Simulation summary

When CoTe2 (P-3m1) is calculated with linear response in r2SCAN, the λ is 0.49.
We ran r2SCAN on Cu2Ga2Te3S (C2) and found that its mass per unit volume is 5.68 g/cm^3, its energy above the lowest-energy combination of other phases is 30 meV/atom and its cohesion energy is 3.31 eV per atom.
When BaLaAgBr6 (P-6) is calculated with r2SCAN+rVV10, the minimum optical vibrational frequency is 16 cm-1, the highest phonon frequency at Γ with the non-analytical term correction is 172 cm-1 and the vibrational frequency of silver moving in phase with its own copies is 74 cm-1.
We ran r2SCAN on MoNbCsO6 (#9) and found that its d_h is 25.6 pC/N, its largest shear piezoelectric strain constant is 111.3 pC/N and its max. thickness-shear k² is 50.0 %.
When NiThSi2 (#63) is calculated with PBEsol, quasi-harmonic to first order, the DFT-PBEsol average linear TEC in the range 300–1000 K is 9.2 ppm/K, the mean linear thermal expansivity at 300 K calculated with the PBEsol functional is 8.5 ppm/K, the mode-averaged Grüneisen parameter at 300 K calculated with the PBEsol functional is 1.66 and the PBEsol thermal pressure coefficient at 300 K is 3.67 MPa/K.
When SnRhMgLi (#216) is calculated with isotropic Eliashberg theory in PBEsol, the superconducting T_c within the isotropic approximation to Eliashberg theory is 0.0 K.
We ran PBEsol on tetragonal PdO (P42/mmc) and found that its PBEsol (∂P/∂T)_V at 300 K is 2.96 MPa/K and its absolute value of the mean linear thermal expansion coefficient at 300 K (PBEsol) is 5.9 ppm/K.
We ran r2SCAN on Ag2GeS3 (#36) and found that its electronic contribution to the dielectric constant is 7.19, its lowest zone-centre optical mode frequency is 26 cm-1, its highest phonon frequency at Γ with the non-analytical term correction is 438 cm-1 and its Pekar factor 1/ε_∞ − 1/ε_0 is 0.0422.
We ran HSE06 on ZnSr2As2 (#59) and found that its computed minimum vertical gap between the valence and conduction bands is 0.78 eV.
We ran r2SCAN+rVV10 on Be2LiNaF6 (#134) and found that its computed band-gap energy is 7.55 eV.
We ran HSE06 on SnSr2GeO6 (#87) and found that its total magnetic moment per atom is 0.00 μB per atom.
We ran r2SCAN on InTi2N MAX phase and found that its atomic volume is 14.3 Å^3/atom.
We ran evGW0 from r2SCAN on Cs2TeSe4 (#63) and found that its minimum direct band gap (evGW0) is 2.24 eV.
We ran PBEsol on TlHg2Pt3 (#191) and found that its mass per unit volume is 15.92 g/cm^3 and its density of states at the Fermi level is 0.341 per eV per atom.
We ran r2SCAN on TaBaKO4 (#107) and found that its r2SCAN electronic dielectric constant is 3.97.
When Ga2O3 (#36) is calculated with r2SCAN+rVV10, the total magnetic moment per atom is 0.00 μB per atom.